DFT results

HSE06 gives interstitial Ir in diamond cubic Si in Fd-3m (charge 0, spin 1/2, about Cs symmetry, nucleus: Si with 4 Si at 2.35 to 2.37 Å, 3.8 Å from the atom with the most spin, mean of 2 alike) (remark: the isotropic part lacks core polarization) a ²⁹Si principal hyperfine coupling constant (smallest in magnitude) of -13.7 MHz, a ²⁹Si principal hyperfine coupling constant (intermediate in magnitude) of -13.9 MHz and a silicon-29 hyperfine interaction along the principal axis of strongest coupling of -19.9 MHz.